crystal & symmetry & system & theory & result \\
\hline
AlInO3 & R3m, rhombohedral & - & PBEsol & lowest optical phonon at the zone centre (negative if imaginary) 179.3 cm⁻¹; mean electronic relative permittivity 4.011; long-wavelength refractive index (mean over directions) 2.003; birefringence (extraordinary less ordinary index) -0.066 \\
NiLaAs & I4_1md, tetragonal & on the lattice of LaPtAs & PBEsol & lowest optical phonon at the zone centre (negative if imaginary) 63.91 cm⁻¹ \\